Computed values

| Formula | System | Functional | Remark | log10 of the first-order rate constant for reaction of the adsorbed species, in s⁻¹, at 250 °C |
|---|---|---|---|---|
| methylated a-SiO2 representing SiOCH, with surface densities of 2.8 nm⁻² for Si-CH3 and 1.4 nm⁻² for OH | reaction Hhfac → hfac* + H* (by O-H scission, opening one of the surface's Si-O bonds; Hhfac = hexafluoroacetylacetone (enol)), 1.45 nm² surface unit cell, gas-phase pressure of 10 Pa | transition-state theory on optB88-vdW//r²SCAN+rVV10 | r2SCAN+rVV10 missed its lab check on sticking probabilities; one patch of a glass that a learned potential made; the slab may have a lower form; with estimated vibrations | -3.7 |